Simulation summary

We ran r²SCAN+rVV10 on one triplet O2 molecule in low-density amorphous SiO2 (at the bottleneck of one simulation cell, in a ring of 9 Si and 9 O, centered 2.63 Å from the nearest atom of the unperturbed glass, shortest O–O contact 2.74 Å) (remark: the glass is a bond-switching model; the search can miss sites where the gas takes an electron or reacts) and found that its hop distance over the barrier is 4.4 Å, its largest shift in position of a glass atom from before to after the hop is 0.0 Å, its ΔE‡ for that one hop from the shallower to the deeper site (coarser settings) is 0.12 eV and its activation energy for that single hop out of the deeper well (coarser computational settings) is 0.13 eV.